Simulation summary

formula & space group & case & theory & remark & effective formation energy (stoichiometric crystal at 300 °C) [eV] \\
\hline
molybdenum disilicide & I4/mmm, no. 139 & Si vacancy (VSi) & r2SCAN & this method missed its lab check on diffusion in compounds; may not be converged with the cell's size & 2.39 \\